DFT results

the monoclinic TlBeCl3 (110) surface (C2/m, monoclinic) (13.6 Å thick) was studied in HSE06, where its ⟨d_NN⟩ equals 2.236 Å, its film thickness (nucleus to nucleus) equals 12.29 Å and its shortest interatomic distance equals 1.945 Å.
the tetragonal Al2Ga2InN5 (110) surface (I4mm, tetragonal) (6.4 Å thick) was studied in HSE06, where its ⟨d_NN⟩ equals 1.994 Å, its film thickness (nucleus to nucleus) equals 4.747 Å and its shortest interatomic distance equals 1.928 Å.
Within r2SCAN, the (10-10) surface plane of cadmoselite (CdSe) (14.9 Å thick) is found to have a ⟨d_NN⟩ of 2.619 Å, a film thickness (nucleus to nucleus) of 13.03 Å and a shortest interatomic distance of 2.536 Å.
the tetragonal NiRu3Y4 (100) surface (I4/mmm, tetragonal) (7.1 Å thick) was studied in r2SCAN, where its ⟨d_NN⟩ equals 2.842 Å, its film thickness (nucleus to nucleus) equals 4.930 Å and its shortest interatomic distance equals 2.734 Å.
the monoclinic HfLa2CaO6 (010) surface (P2_1/c, monoclinic) (11.9 Å thick) was studied in HSE06, where its ⟨d_NN⟩ equals 2.146 Å, its film thickness (nucleus to nucleus) equals 10.73 Å and its shortest interatomic distance equals 1.935 Å.
the tetragonal AlTa2O6 (100) surface (P4_2/mnm, tetragonal) (9.3 Å thick) was studied in r2SCAN, where its ⟨d_NN⟩ equals 1.877 Å, its film thickness (nucleus to nucleus) equals 8.983 Å and its shortest interatomic distance equals 1.790 Å.
the monoclinic Cu5Pt (001) surface (P2/m, monoclinic) (6.2 Å thick) was studied in r2SCAN, where its ⟨d_NN⟩ equals 2.536 Å, its film thickness (nucleus to nucleus) equals 4.241 Å and its shortest interatomic distance equals 2.524 Å.
Within r2SCAN, the tetragonal PdCoTi2 (110) surface (P4/mmm, tetragonal) (7.9 Å thick) (remark: doubtful) is found to have a ⟨d_NN⟩ of 2.541 Å, a film thickness (nucleus to nucleus) of 6.292 Å and a shortest interatomic distance of 2.434 Å.